Calculated properties

SiO2 (space group Cc), Sb substituting for Si (site 2 of 2), 1 in 12 by rev-vdW-DF2 → cell spin magnetic moment 1.004 μ_B, maximum local spin moment 0.225 μ_B
ordered Mg$_{2}$PtIn$_{0.5}$Al$_{0.5}$ (space group P$\bar{6}$m2, #187), (11$\bar{2}$0) facet, thickness t = 6.7 Å by r²SCAN → mean nearest-neighbor separation 2.648 angstrom, film thickness t from the outermost nuclear positions 5.033 angstrom, shortest interatomic distance 2.416 angstrom
HfV (space group Pm$\bar{3}$m, #221) by HSE → computed VBM–CBM gap 0.00 eV
TiNi5 (space group Cmmm), (010) surface, 10.5 Å film by MS-PBEl → electronic density of states near the Fermi level (within about 0.2 eV) 1.078 states/eV per atom